DFT results

AlO6Sr2V (P4/mmm, no. 123) by PBEsol -> V/N 10.9 Å3/atom